{"compound": "rhombohedral Ga2 Se1 Y2", "space_group": "R-3m", "method": "PBEsol", "remark": "doubtful: the average over energy may be far from the value at the Fermi level itself, and can even change the other way", "average DOS within approximately ±0.2 eV of the Fermi level [states/eV per atom]": 0.247}
{"compound": "orthorhombic Hf1 Nb2", "space_group": "Cmmm", "system": "at the lattice parameters of TaNb2", "method": "HSE06", "average DOS within approximately ±0.2 eV of the Fermi level [states/eV per atom]": 0.946}
{"compound": "monoclinic Mo5 Nb1 Ta2", "space_group": "C2/m", "method": "optB86b-vdW", "average DOS within approximately ±0.2 eV of the Fermi level [states/eV per atom]": 0.509}
{"compound": "orthorhombic Al5 Ti3", "space_group": "Cmmm", "method": "MS2", "average DOS within approximately ±0.2 eV of the Fermi level [states/eV per atom]": 0.647}
{"compound": "orthorhombic Ru5 Si1", "space_group": "Cmmm", "method": "optB88-vdW", "average DOS within approximately ±0.2 eV of the Fermi level [states/eV per atom]": 1.031}
{"compound": "rhombohedral Ge6 Pb1 Sn1", "space_group": "R3m", "method": "r²SCAN", "average DOS within approximately ±0.2 eV of the Fermi level [states/eV per atom]": 0.176}
{"compound": "Ti4RhPd", "space_group": "P4/mmm", "system": "-2% biaxial strain in the (001) plane", "method": "LDA", "average DOS within approximately ±0.2 eV of the Fermi level [states/eV per atom]": 0.704}
{"compound": "tetragonal Be1 Ge2 P4 Pb1", "space_group": "I-4", "system": "at the lattice parameters of BeCdGe2P4", "method": "LDA", "average DOS within approximately ±0.2 eV of the Fermi level [states/eV per atom]": 0.484}